- wurtzite GaN in P63mc, Al on Ga's site next to a vacancy of N, net spin 1 μB at charge +2 and 0 μB at charge +1: HSE06 (remark: one charge is never the lowest (negative U); the pair isn't bound at some charges; such values missed their lab check) lattice relaxation energy in charge state +2, starting from the relaxed structure of charge state +1 0.84 eV, Huang–Rhys S of the final charge state +2 after a vertical transition at the geometry of charge state +1 32, accepting-mode phonon energy ħΩ for charge state +2, along the +2/+1 configuration coordinate 23 meV, lattice relaxation energy in charge state +1, starting from the relaxed structure of charge state +2 0.97 eV, Huang–Rhys S of the final charge state +1 after a vertical transition at the geometry of charge state +2 33, accepting-mode phonon energy ħΩ for charge state +1, along the +2/+1 configuration coordinate 26 meV
- reaction Cu(hfac)(cod)* → Cu(CF3C(O)CC(CF3)O)(cod)* + H* on Al-terminated θ-CuAl2(001) precovered with 1.6 hfac per nm², 1.83 nm² cell, cod: 1,5-cyclooctadiene, hfac: hexafluoroacetylacetonate: harmonic transition-state theory on optB88-vdW//rev-vdW-DF2 (remark: the same calculation in rev-vdW-DF2 missed its lab check on clean surfaces' barriers; the surface itself rearranges; the layer rearranges into a higher form than its reference, and a lower one may exist; an adsorbed state may be short-lived; it may split as it lands; may be too fast, as any rise to the separated fragments isn't counted) log10(k_f/s⁻¹) at 200 °C -8.5, log10(k_f/s⁻¹) at 300 °C -4.6, log10(k_f/s⁻¹) at 400 °C -1.9
- bare Ir(111) slab, surface Ir atom (bonded to 9 Ir, and to C of the adsorbate; 0.2 Å above the adsorbate-free surface's top heavy atom) beside reacted Co(CO)3(NO) (split into C2CoNO3 (on Ir) and CO (on Ir)), adsorbate coverage of 0.98 per nm²: PBEsol ΔSCF on r2SCAN+rVV10 geometries (remark: its lab check passed, but had no case like this; other products may be lower) Ir 4f7/2 binding energy (referenced to the Fermi level, calibrated to one measured line) 61.07 eV, Ir 4f7/2 chemical shift referenced to the substrate's own Ir 4f7/2 line 0.26 eV
- palladium monosilicide in Pnma, no. 62, free-standing (010) nanofilm (thickness 0.52 nm), 3-atomic-layer-thick film: r2SCAN relaxed d_1,2 (top layer = 1) 1.554 angstrom, relaxed d_2,3 (top layer = 1) 1.554 angstrom
- zinc-blende SiGe in F-43m, Ga on Si's site next to a vacancy of Si, an ordered alloy, charge 0, spin 1/2, about C1 symmetry, nucleus: Ge with 3 Si at 2.42 to 2.51 Å, 3.71 Å from the atom with the most spin: r2SCAN on HSE06 geometries (remark: rough, as it's sensitive to the k-mesh; the isotropic part lacks core polarization) isotropic ⁷³Ge hyperfine constant -21.2 MHz, uniaxial part (A∥ − A_iso)/2 of the Ge-73 hyperfine tensor -1.45 MHz
- alpha-aluminum(III) oxide in R-3c, no. 167, vacancy-calcium pair (VAl–CaAl), charge -3, spin 1/2, about C1 symmetry, nucleus: O with 2 Al at 1.79 to 1.83 Å and 1 Ca at 2.07 Å, with the most spin: r2SCAN on HSE06 geometries ¹⁷O quadrupole coupling constant -11.3 MHz, local spin population from Voronoi analysis 0.617 electrons
- hexagonal boron nitride, beryllium-beryllium pair (BeB–BeB), experimental lattice constants, charge state 0, spin S = 1, near-C1 point symmetry: HSE06 total boron spin population -0.02 electrons, total beryllium spin population 0.02 electrons, total nitrogen spin population 1.99 electrons
- ZnF2(110), reaction Zn* + 2 F* + 2 PMe3(g) → Zn vacancy + ZnF2(PMe3)2(g) at a top Zn atom (originally bonded to 5 F), 1.65 nm² cell: RPBE//r2SCAN+rVV10 (remark: not checked against measurements) overall energy of reaction per atom etched 0.63 eV